Ga1 Ni2 V2 in Cmmm, No. 65 by r²SCAN -> N(EF) 0.64 per eV per atom
delta-vanadium(III) nitride by r²SCAN -> highest spin moment in any atom-centred sphere 1.05 Bohr magnetons
C18H16 in P21/c, No. 14 by r²SCAN+rVV10 -> electron DOS mass mde 2.9 mₑ, effective density of states in the conduction band at 300 K 1.2e+20 per cm³, energy separation between the two lowest conduction bands 0.00 eV, hole mass 5.0 mₑ, DOS effective mass m*_DOS (holes) 10 mₑ, hole effective density of states (Nv) at 300 K 8.5e+20 per cm³
B3 H12 Na1 Zn1 in P21/c, No. 14 by r²SCAN -> average Bader charge of Na 0.90 e, average Bader charge of Zn 1.07 e, average Bader charge of B 1.77 e, average Bader charge of H -0.61 e